Calculations on the gas-phase ligand exchange Ir(acac)(CO)2 + AlI3 → IrI(CO)2 + Al(acac)I2 (acac: acetylacetonate) with ωB97M-V on a saddle from the learned potential OrbMol-v2 (remark: not checked against measurements; DFT didn't confirm this saddle) yield a transition-state energy without ZPE or thermal corrections vs. the free reactants (singlet route, step 2 of 2) of -133.8 kJ/mol.
Calculations on the gas-phase addition reaction Ru[C(CH2)3](CO)2 + N2H4 → Ru(NH2)2[C(CH2)3](CO)2 (tmm: trimethylenemethane) with r2SCAN-D4 on a saddle from the learned potential OrbMol-v2 (remark: not checked against measurements; DFT didn't confirm this saddle) yield a transition-state electronic energy relative to the separated reactants (triplet path) of 162.6 kJ/mol.
With PBE0-D3(BJ) on a saddle from the learned potential OrbMol-v2, we obtain for the gas-phase silylation SiH3N(CH3)2 + SiHCl3 → SiH3SiCl3 + HN(CH3)2 (remark: not checked against measurements; DFT didn't confirm this saddle) a transition-state energy without ZPE or thermal corrections vs. the free reactants (singlet route, step 2 of 2) of 84.1 kJ/mol.
With PBE0-D3(BJ) on a saddle from the learned potential OrbMol-v2, we obtain for the homogeneous gas reaction Al(CH3)2Cl + SiH3 → Al(CH3)2 + SiH3Cl (abstraction route) (remark: not checked against measurements; DFT didn't confirm this saddle) a ΔEel(TS) vs. isolated reactants for the S = 1/2 path of 24.9 kJ/mol.
With r2SCAN-D4 on a saddle from the learned potential OrbMol-v2, we obtain for the gas-phase oxidative addition of NH3 to CoCl2 to form CoH(NH2)Cl2 (remark: not checked against measurements; DFT didn't confirm this saddle) a ΔEel(TS) vs. isolated reactants for the S = 1/2 path of 142.2 kJ/mol.
With ωB97M-V on a saddle from the learned potential OrbMol-v2, we obtain for the gas-phase oxidative addition of SiH2Cl2 to CuCl to form Cu(SiH2Cl)Cl2 (remark: not checked against measurements; DFT didn't confirm this saddle) an electronic energy of the singlet transition state relative to the separated reactants of 10.5 kJ/mol.
Calculations on the gas-phase ligand exchange IrCp(CO)2 + AlH3 → IrH(CO)2 + AlH2Cp with ωB97M-V on a saddle from the learned potential OrbMol-v2 (remark: not checked against measurements; DFT didn't confirm this saddle) yield a transition-state energy without ZPE or thermal corrections vs. the free reactants (singlet route, step 2 of 2) of -53.3 kJ/mol.
Calculations on the gas-phase reaction RuO4 + Si(OH)3(Si(OH)3) → RuO2(OSi(OH)3)2 (second reactant: a molecular model of an oxygen vacancy, which is an Si-Si bond; surface modeled: silica) with PBE0-D3(BJ) on a saddle from the learned potential OrbMol-v2 (remark: not checked against measurements; DFT didn't confirm this saddle) yield an electronic energy of the singlet transition state relative to the separated reactants of 3.5 kJ/mol.
With ωB97M-V on a saddle from the learned potential OrbMol-v2, we obtain for the gas-phase oxygen transfer Ru(C2H5)Cp(CO) + N2O → RuO(C2H5)Cp(CO) + N2 (remark: not checked against measurements; DFT didn't confirm this saddle) a transition-state electronic energy relative to the separated reactants (triplet path, step 2 of 2) of 98.7 kJ/mol.
With r2SCAN-D4 on a saddle from the learned potential OrbMol-v2, we obtain for the gas-phase oxidative addition of SiH4 to Ru(C6H6) to form RuH(C6H6)(SiH3) (remark: not checked against measurements; DFT didn't confirm this saddle) an electronic energy of the singlet transition state relative to the separated reactants of 31.7 kJ/mol.
With PBE0-D3(BJ) on a saddle from the learned potential OrbMol-v2, we obtain for the gas-phase ligand exchange Cu(P(CH3)3)Cp + AlH3 → CuH(P(CH3)3) + AlH2Cp (remark: not checked against measurements; DFT didn't confirm this saddle) a transition-state energy without ZPE or thermal corrections vs. the free reactants (singlet route, step 1 of 2) of -70.7 kJ/mol.
With ωB97M-V on a saddle from the learned potential OrbMol-v2, we obtain for the gas-phase insertion reaction of SiF2 with TiF4 giving Ti(SiF3)F3 (remark: not checked against measurements; DFT didn't confirm this saddle) an electronic energy of the singlet transition state relative to the separated reactants of 8.4 kJ/mol.